{"compound": "Li_i in amorphous Ru70Ta30", "system": "inserted into the largest voids, then relaxed, average over sites", "method": "PBEsol on r2SCAN geometries", "remark": "the same calculation in r2SCAN missed its lab check; a learned potential made the glass; single hops understate the barrier to diffusion", "minimum migration energy for one hop [eV]": 1.21}
{"compound": "amorphous GaZnO_x (Ga/Zn = 2/1)", "system": "Zn atom (bonded to 4 O; 3.76 Å from the defect) at interstitial H (charge +1; as a hydroxyl; nearest metals Ga at 2.3 Å, Zn at 2.6 Å, Zn at 2.6 Å, Ga at 3.1 Å and Zn at 3.1 Å)", "method": "r²SCAN", "remark": "such values missed their lab check; a learned potential made the glass", "⁶⁷Zn quadrupolar coupling constant C_Q [MHz]": 18.3, "η (EFG)": 0.63}
{"compound": "the aqueous equilibrium [Hg(HSO4)(H2O)5]⁺ ⇌ [Hg(SO4)(H2O)5] + H⁺", "system": "ligand, in any protonation state: sulfate", "method": "PBE0-D3(BJ)/SMD//B3LYP-D4 with no outer waters and a literature proton hydration energy", "remark": "the same calculation in ωB97M-V/SMD missed its lab check; the method's mean absolute error on like measurements is 4.1 log units", "acid dissociation exponent at 25 °C": -0.8}
{"compound": "polar orthorhombic (Pca21) HfO2 with Na on 6.25% of the cation sites and compensating vacancies on 4.69% of the O sites", "system": "stress-free, one Hf30Na2O61 SQS, monodomain, 1 = long axis, 3 = polarization direction with fluorite as the nonpolar reference", "method": "HSE", "remark": "not checked against measurements; the polar phase is strongly distorted", "piezoelectric tensor element e31 [C/m²]": 0.52, "piezoelectric tensor element e32 [C/m²]": -1.01, "piezoelectric tensor element e15 [C/m²]": 0.19, "piezoelectric tensor element e24 [C/m²]": 0.75}